First-principles data

Within GGA-PBE, Cd<sub>3</sub>Pr (Fm-3m, no. 225) (remark: not the ground state) is found to have a density of states within about 0.4 eV of the Fermi level of 1.629 states/eV per atom, a spin polarisation near the Fermi level of 76.99 %, a shear modulus (Hill average) of 15.20 GPa, a Young's modulus (Hill average) of 41.11 GPa, an elastic constant C11 of 56.13 GPa and an elastic constant C12 of 41.34 GPa.
Antimony replacing silicon (site 3 of 4) in Pt<sub>3</sub>PdSi<sub>4</sub> (Pm, no. 6) (1 out of 16) was studied in r²SCAN, where its density of states within about 0.4 eV of the Fermi level equals 0.264 states/eV per atom.